DFT results

Compound & Symmetry & Functional & Result \\
\hline
Al3CaCu2 & Cmcm & r²SCAN & ωp 3.11 eV; vF,rms 6.27 ×10⁵ m/s; interconnect figure of merit ρλ 34.2 ×10⁻¹⁶ Ω m²; lowest free-carrier plasma energy 2.22 eV; maximum plasma energy ħω_p 3.62 eV; figure of merit ρλ along the optimal transport axis 26.9 ×10⁻¹⁶ Ω m² \\
AgO3Ta & Pnma & r²SCAN & NN Ta–O separation 1.99 Å; NN Ag–O separation 2.45 Å \\
NiSc3Te2Zr3 & P-62m & r²SCAN & unsigned on-site spin magnetic moment (Zr, w/ SOC) 0.23 μ_B \\
AgF & Pmmn & r²SCAN & worst-axis resistivity scaling figure of merit ρ0 × λ 545 ×10⁻¹⁶ Ω m² \\
In3La7N2 & Cmmm & r²SCAN & real part ε1 of the complex permittivity for 633 nm light -5.5; imaginary part of the dielectric function at 633 nm 19 \\
C24H20BrNO3 & P1 & r²SCAN+rVV10 & V/N 10.0 Å3/atom \\
AgGeMg2Se4 & I-42m & r²SCAN+rVV10 & mean net atomic charge of Ag from Bader analysis 0.31 e; mean net atomic charge of Mg from Bader analysis 1.65 e; mean net atomic charge of Ge from Bader analysis 0.84 e; mean net atomic charge of Se from Bader analysis -1.11 e \\
Cu4P2Zr3 & P-62m & r²SCAN & density of states at the Fermi level 0.37 per eV per atom \\